GeBiSbSe4 [I-4m2] by GGA-PBE => density 6.191 g/cm³, mean distance to the nearest neighbour 2.837 Å, lattice constant a 5.799 Å, lattice constant c 11.47 Å, mean distance from the Se site to its first shell of neighbours 2.889 Å